r2SCAN predicts that a (1 0 3)-oriented surface of Nb₂TiC₃ [Immm] has a surface energy of 1.66 J/m². r2SCAN+rVV10 gives a (0 0 1)-oriented surface of Zr₂Ca₃O₇ [Cmcm] a surface energy of 1.32 J/m². r2SCAN predicts that a (1 0 1)-oriented surface of ScAgBa₂O₄ [P4/mmm] has a surface energy of 0.85 J/m². r2SCAN predicts that the (110) surface of MgInAlO4 [Cmcm] has a surface energy of 1.29 J/m².